Simulation summary

At the harmonic transition-state theory on rev-vdW-DF2 level, Ni(CH$_3$N(CH$_2$)CH$_2$CH$_2$N(CH$_3$)CH$_3$)Cl$_2$(ad) → NiCl$_2$(ad) + CH$_3$N(CH$_2$)CH$_2$CH$_2$N(CH$_3$)CH$_3$(ad) on NiAl(110) (Al/Ni termination) (remark: this method missed its lab check on barriers) shows a log10 of the forward rate constant in s⁻¹ at 200 °C of 8.2, a log10 of the forward rate constant in s⁻¹ at 300 °C of 9.1, a log10 of the forward rate constant in s⁻¹ at 400 °C of 9.7 and a log10 k$_b$ (s⁻¹ per site, unit coverages) at 300 °C of 8.4.
According to harmonic transition-state theory on r2SCAN+rVV10//rev-vdW-DF2, the reaction of adsorbed AlCl2 with adsorbed CuCl to form adsorbed AlCl3 and an adsorbed copper atom on Al/Cu-terminated η2-CuAl(001), with cell axes ordered b < c < a (remark: the same calculation in rev-vdW-DF2 missed its lab check on barriers; the saddle is only one stage's, and another may be higher; DFT didn't follow the whole path) has a common logarithm of the rate constant of the forward reaction in s⁻¹ per site, at 200 °C and unit coverages of 8.9, a common logarithm of the rate constant of the forward reaction in s⁻¹ per site, at 300 °C and unit coverages of 9.6, a common logarithm of the rate constant of the forward reaction in s⁻¹ per site, at 400 °C and unit coverages of 10.0 and a log10 k$_b$ (s⁻¹ per site, unit coverages) at 300 °C of 10.9.
According to harmonic transition-state theory on RPBE//rev-vdW-DF2, the reaction CH3CH(CH3)OH* → CH3CH(CH3)O* + H* on Ru(0001) precovered with 2.9 tmm per nm² (1.02 nm² cell, tmm: trimethylenemethane) (remark: may be too fast, as any rise to the separated fragments isn't counted; the reactant is unbound in this method, so this means little) has a log10 of the forward rate constant in s⁻¹ at 200 °C of -11.0, a log10 of the forward rate constant in s⁻¹ at 300 °C of -7.2 and a log10 of the forward rate constant in s⁻¹ at 400 °C of -4.5.
At the harmonic transition-state theory on r2SCAN+rVV10//rev-vdW-DF2 level, Al(CH$_3$)$_2$BrCl* + ZrBr$_3$* → Zr(CH$_3$)Br$_3$* + Al(CH$_3$)BrCl* on the Al-terminated D023 ZrAl$_3$(110) surface (remark: the same calculation in rev-vdW-DF2 missed its lab check on barriers; further bonds break past the saddle) shows a common logarithm of the rate constant of the forward reaction in s⁻¹ per site, at 200 °C and unit coverages of -1.6, a common logarithm of the rate constant of the forward reaction in s⁻¹ per site, at 300 °C and unit coverages of 0.8, a common logarithm of the rate constant of the forward reaction in s⁻¹ per site, at 400 °C and unit coverages of 2.5 and a log10 k$_b$ (s⁻¹ per site, unit coverages) at 300 °C of -7.3.
At the harmonic transition-state theory on r2SCAN+rVV10//rev-vdW-DF2 level, the HfH(NH$_2$)F* fragmentation step giving HfHF* + NH$_2$* on a HfN(100) slab with an Hf/N mixed termination (remark: the same calculation in rev-vdW-DF2 missed its lab check on barriers) shows a log10 of the forward rate constant in s⁻¹ at 200 °C of -0.6, a log10 of the forward rate constant in s⁻¹ at 300 °C of 1.8, a log10 of the forward rate constant in s⁻¹ at 400 °C of 3.5 and a log10 k$_b$ (s⁻¹ per site, unit coverages) at 300 °C of 8.9.
According to harmonic transition-state theory on RPBE//rev-vdW-DF2, the reaction HCOOH* → HCOO* + H* on Rh(111) precovered with 2.5 Me-amd per nm² (1.57 nm² cell, Me-amd: N,N'-dimethylacetamidinate) has a log10 of the forward rate constant in s⁻¹ at 200 °C of 5.4, a log10 of the forward rate constant in s⁻¹ at 300 °C of 6.6, a log10 of the forward rate constant in s⁻¹ at 400 °C of 7.4 and a log10 k$_b$ (s⁻¹ per site, unit coverages) at 300 °C of 7.1.
According to harmonic transition-state theory on rev-vdW-DF2, the elementary step Si$_3$H$_8$(ads) → SiH$_3$SiH$_2$SiH$_2$(ads) + H(ads) on CO-precovered (5.7 nm⁻²) δ-Ni$_2$Si(100) with Ni termination, indexed in the b < a < c setting (supercell area of 1.05 nm²) (remark: this method missed its lab check on clean surfaces' barriers; the layer rearranges into a higher form than its reference, and a lower one may exist; it may split as it lands) has a log10 of the forward rate constant in s⁻¹ at 200 °C of 12.6, a log10 of the forward rate constant in s⁻¹ at 300 °C of 12.7 and a log10 of the forward rate constant in s⁻¹ at 400 °C of 12.7.
At the harmonic transition-state theory on RPBE//rev-vdW-DF2 level, the reaction Mo(C6H6)2* + O* → Mo(C6H6)* + cyclo[CH(O)CHCHCHCHCH]* on Mo(111) (remark: the path may rise further; only an estimate, as no saddle converged) shows a common logarithm of the rate constant of the forward reaction in s⁻¹ per site, at 200 °C and unit coverages of 4.7, a common logarithm of the rate constant of the forward reaction in s⁻¹ per site, at 300 °C and unit coverages of 6.0, a common logarithm of the rate constant of the forward reaction in s⁻¹ per site, at 400 °C and unit coverages of 7.0 and a log10 k$_b$ (s⁻¹ per site, unit coverages) at 300 °C of -15.5.
At the harmonic transition-state theory on r2SCAN+rVV10//rev-vdW-DF2 level, the MoOCl$_4$* → MoOCl$_3$* + Cl* step on Si-terminated t-MoSi$_2$(112) at a CH$_3$ precoverage of 6.5 nm⁻² (supercell area of 1.24 nm²) (remark: the same calculation in rev-vdW-DF2 missed its lab check on clean surfaces' barriers; the surface itself rearranges; the layer rearranges into a higher form than its reference, and a lower one may exist; an adsorbed state may be short-lived; the layer has a lower arrangement that the search missed; the barrier may be too high, as the path starts above the reactants' lowest state; may include a further rebuilding of the surface; may be too fast, as any rise to the separated fragments isn't counted) shows a log10 of the forward rate constant in s⁻¹ at 200 °C of 5.8, a log10 of the forward rate constant in s⁻¹ at 300 °C of 6.9 and a log10 of the forward rate constant in s⁻¹ at 400 °C of 7.8.
According to harmonic transition-state theory on optB88-vdW//rev-vdW-DF2, the reaction Al(iPr-amd)Cl* → Al(iPr-amd)* + Cl* on Al/Cu-terminated θ-CuAl2(101) (iPr-amd: N,N'-diisopropylacetamidinate) (remark: the same calculation in rev-vdW-DF2 missed its lab check on barriers) has a log10 of the forward rate constant in s⁻¹ at 200 °C of 10.3, a log10 of the forward rate constant in s⁻¹ at 300 °C of 11.1, a log10 of the forward rate constant in s⁻¹ at 400 °C of 11.6 and a log10 k$_b$ (s⁻¹ per site, unit coverages) at 300 °C of 13.1.
At the harmonic transition-state theory on RPBE//rev-vdW-DF2 level, the elementary step acac* + N$_2$H$_4$* -> Hacac* + NH$_2$NH* on the Ir(100) surface (Hacac: acetylacetone (enol), acac: acetylacetonate) (remark: the barrier may be too low, as DFT didn't follow the whole path) shows a common logarithm of the rate constant of the forward reaction in s⁻¹ per site, at 200 °C and unit coverages of 7.2, a common logarithm of the rate constant of the forward reaction in s⁻¹ per site, at 300 °C and unit coverages of 8.3, a common logarithm of the rate constant of the forward reaction in s⁻¹ per site, at 400 °C and unit coverages of 9.1 and a log10 k$_b$ (s⁻¹ per site, unit coverages) at 300 °C of 8.1.
At the harmonic transition-state theory on optB88-vdW//rev-vdW-DF2 level, the elementary step SiHCl$_3$* → SiHCl$_2$* + Cl* on NiSi$_2$(111) (Si termination) with CH$_2$CHCH$_2$ pre-adsorbed at 5.2 per nm² (supercell area of 1.15 nm²) (remark: the same calculation in rev-vdW-DF2 missed its lab check on clean surfaces' barriers; the surface itself rearranges; the layer has a lower arrangement that the search missed; the search may have missed a lower arrangement of the layer; the barrier may be too low, as DFT didn't follow the whole path) shows a log10 of the forward rate constant in s⁻¹ at 200 °C of -8.8, a log10 of the forward rate constant in s⁻¹ at 300 °C of -5.0, a log10 of the forward rate constant in s⁻¹ at 400 °C of -2.4 and a log10 k$_b$ (s⁻¹ per site, unit coverages) at 300 °C of -2.6.
According to harmonic transition-state theory on r2SCAN+rVV10//rev-vdW-DF2, SiH$_3$Cl* → SiH$_2$Cl* + H* on Cl-precovered, Si-terminated Mo$_3$Si(110) (8.9 Cl/nm²) (supercell area of 1.35 nm²) (remark: the same calculation in rev-vdW-DF2 missed its lab check on clean surfaces' barriers; the saddle has no imaginary mode on a rigid slab; the layer rearranges into a higher form than its reference, and a lower one may exist; DFT didn't follow the whole path) has a log10 of the forward rate constant in s⁻¹ at 200 °C of -2.6, a log10 of the forward rate constant in s⁻¹ at 300 °C of -0.4, a log10 of the forward rate constant in s⁻¹ at 400 °C of 1.2, a log10 k$_b$ (s⁻¹ per site, unit coverages) at 300 °C of 7.6 and a log10(s$_r$) at 300 °C, with s$_r$ the reactive sticking coefficient without blocking by the layer of -12.6.
At the harmonic transition-state theory on optB88-vdW//rev-vdW-DF2 level, SiI$_4$(a) → SiI$_3$(a) + I(a) on the Si-terminated (110) face of Mo$_5$Si$_3$ (remark: the same calculation in rev-vdW-DF2 missed its lab check on barriers; the barrier may be too low, as DFT didn't follow the whole path; it probably has a faster way to split) shows a log10 of the forward rate constant in s⁻¹ at 200 °C of 9.7, a log10 of the forward rate constant in s⁻¹ at 300 °C of 10.2, a log10 of the forward rate constant in s⁻¹ at 400 °C of 10.6, a log10 k$_b$ (s⁻¹ per site, unit coverages) at 300 °C of 5.2 and a log₁₀ of the surface reaction probability per collision from the gas phase at 300 °C of 0.0.
According to harmonic transition-state theory on r2SCAN+rVV10//rev-vdW-DF2, the bond-breaking step that turns adsorbed CH$_3$CCH into adsorbed CH$_3$CC plus hydrogen adatom on Al/Ru-terminated RuAl(110) (remark: the same calculation in rev-vdW-DF2 missed its lab check on barriers; the slab's lower magnetic state isn't used) has a log10 of the forward rate constant in s⁻¹ at 200 °C of 3.8, a log10 of the forward rate constant in s⁻¹ at 300 °C of 5.7, a log10 of the forward rate constant in s⁻¹ at 400 °C of 7.1, a log10 k$_b$ (s⁻¹ per site, unit coverages) at 300 °C of 6.1 and a log₁₀ of the surface reaction probability per collision from the gas phase at 300 °C of 0.0.
At the harmonic transition-state theory on rev-vdW-DF2 level, the reaction SiCl2CH3* → CH3* + SiCl2* on Si/Ti-terminated Ti5Si3(0001) (remark: this method missed its lab check on barriers; the program warned about an electronic state) shows a log10 of the forward rate constant in s⁻¹ at 200 °C of -4.0, a log10 of the forward rate constant in s⁻¹ at 300 °C of -0.8, a log10 of the forward rate constant in s⁻¹ at 400 °C of 1.4 and a log10 k$_b$ (s⁻¹ per site, unit coverages) at 300 °C of -5.4.